{"compound": "Mn3Si", "space_group": "P63/mmc", "system": "spins parallel", "method": "PBEsol", "magnetic moment per atom [μB per atom]": 0.97}
{"compound": "TiCo7", "space_group": "P-6m2", "method": "PBEsol+SOC", "remark": "doubtful", "magnetic moment per atom [μB per atom]": 1.02}
{"compound": "Mn7Pd9", "space_group": "I4/mmm", "system": "pressure: 12 GPa", "method": "PBEsol", "remark": "not the ground state", "magnetic moment per atom [μB per atom]": 1.89}
{"compound": "ZnCuMo2O8", "space_group": "P-1", "system": "at 8 GPa", "method": "HSE06", "magnetic moment per atom [μB per atom]": 0.08}